[DFT-r2SCAN] Sc2Pt2Bi (P4/mbm): Bi quadrupolar coupling magnitude = 80.3 MHz, highest nuclear quadrupole resonance frequency of bismuth = 13.4 MHz